DFT results

Q: What does DFT (PBEsol) give for the (100) surface of In3SbTe2 (Immm) (8.6 Å film)?
A: The computed band gap is 0.00 eV.

Q: What does PBEsol+DMFT give for Ti3In (Fm-3m)?
A: The computed band gap is 0.00 eV.

Q: What does rev-vdW-DF2 give for SrRu2Ge2 (I4/mmm)?
A: The computed band gap is 0.00 eV.

Task: estimate the HSE06 hybrid DFT result for a two-dimensional crystal of GeBi2S4 (R-3m) (1 monolayer).
Answer: computed band gap 1.44 eV

Task: estimate the DFT (PBEsol) result for the (11-20) surface of WCuAl (P3112) (8.8 Å film).
Answer: computed band gap 0.00 eV

Q: What does HSE06 hybrid DFT give for a (11-20) slab of ScZr2Rh4Zn (R-3m) (6.7 Å thick film)?
A: The computed band gap is 0.00 eV.

Q: What does PBEsol+SOC give for Sc2Ru6B (Fm-3m)?
A: The computed band gap is 0.00 eV.

Task: estimate the r2SCAN+D3(BJ) result for a two-dimensional crystal of GaGeSe (R-3m) (N = 2 layers).
Answer: computed band gap 0.94 eV